When the (10-10) surface of CaCdSn (space group P-62m) (ending in Cd over Sn) is calculated with DFT-r2SCAN, the work function Φ is 4.0 eV. When the α-Mg3Sb2(10-11) surface (top layer Mg, then Sb) is calculated with r2SCAN+rVV10, the mean tensile surface stress (τ11 + τ22)/2 is 0.7 N/m. We ran r2SCAN+U on a random alloy of V0.25In1.75O3 (space group R-3c) and found that its atomic volume is 12 Å^3/atom. We ran r2SCAN with HSE06 band edges on a strontium self-interstitial in Sr2TiO9P2 (space group Cc) (remark: further charges may be stable) and found that its luminescence band width at room temperature for capture of a hole by the defect with charge +1 is 0.72 eV.